Calculated properties

Within r2SCAN+rVV10, a single Al adatom at a B step (with a triangular microfacet), with Ge in every second site of its edge, of Al(111) (remark: the adatom is metastable, as it's lower once it enters or rearranges the surface; the added element's arrangement is assumed) is found to have a distance to the nearest Al atom (at the step's foot) of 2.68 Å and a magnitude of its Hirshfeld spin moment (at the step's foot) of 0.00 μB.